DFT results

According to DFT-PBEsol, orthorhombic Ge<sub>2</sub>IrPt (space group Pmc2<sub>1</sub>) (biaxially strained by -3.6% in the (010) plane, cell otherwise fixed) has a density of states N(E) averaged over approximately E<sub>F</sub> ± 0.2 eV of 0.150 states/eV per atom. According to PBE+D3(BJ), tetragonal CaLiMg<sub>2</sub> (space group P4/mmm) (under biaxial strain of +3.6% in the (001) plane) has a density of states N(E) averaged over approximately E<sub>F</sub> ± 0.2 eV of 0.563 states/eV per atom and a ⟨σ<sub>∥</sub>⟩ (tension positive) of 1.460 GPa. According to DFT (LDA), FePdNi2 (space group P4/mmm) has a density of states N(E) averaged over approximately E<sub>F</sub> ± 0.2 eV of 0.822 states/eV per atom, a spin polarization near the Fermi level of -62.51 % and a largest local magnetic moment (spin contribution) of 2.876 μ_B. According to DFT (LDA), the tungsten rhenium sulfide WReS4 (space group #187) has a density of states N(E) averaged over approximately E<sub>F</sub> ± 0.2 eV of 0.571 states/eV per atom. According to RPBE, trigonal CGe<sub>3</sub> (space group P3m1) (under biaxial strain of +1.2% in the (10-10) plane) has a density of states N(E) averaged over approximately E<sub>F</sub> ± 0.2 eV of 0.114 states/eV per atom. According to DFT-PBE, L10 NiCu (space group P4/mmm) (remark: doubtful) has a density of states N(E) averaged over approximately E<sub>F</sub> ± 0.2 eV of 1.208 states/eV per atom. According to DFT (LDA), LiO8 (space group C2/m) (-1% biaxial strain in the (001) plane) has a density of states N(E) averaged over approximately E<sub>F</sub> ± 0.2 eV of 0.321 states/eV per atom. According to WC, tetragonal AgInO (space group P4/mmm) (in the InNaO lattice) has a density of states N(E) averaged over approximately E<sub>F</sub> ± 0.2 eV of 0.260 states/eV per atom and a mean Fermi velocity ⟨v<sub>F</sub>⟩ of 5.524 10⁵ m/s.